DFT results

ordered Al0.5In0.5P (space group P-4m2)
functional: PET-OMat-S (machine-learned potential)
enthalpy of mixing ΔH_mix from the F-43m end members AlP and InP: 10.44 meV/atom

Al3InP4 (space group P-43m)
functional: GFN1-xTB (tight binding)
enthalpy of mixing ΔH_mix from the F-43m end members AlP and InP: -133.0 meV/atom